Computed values

Formula; Symmetry; Functional; ⟨d⟩ from the Lu site to its 10 NNs [angstrom]
LuZrFeGe2; C2/m; DFT (r2SCAN); 2.923